Simulation summary

non-crystalline Ga-Zn oxide of metal composition Ga:Zn = 1:5, Zn atom (bonded to 4 O; 2.74 Å from the defect) at an O vacancy holding one H (charge +1; as H on metal; the missing O was bonded to 4 Zn; nearest metals Zn at 1.8 Å, Zn at 1.9 Å, Zn at 2.6 Å, Zn at 2.7 Å and Zn at 3.1 Å); LAK on r2SCAN geometries (remark: such values missed their lab check; a learned potential made the glass; the sign means little, as η is near 1); quadrupole coupling C_Q of ⁶⁷Zn: -25.2 MHz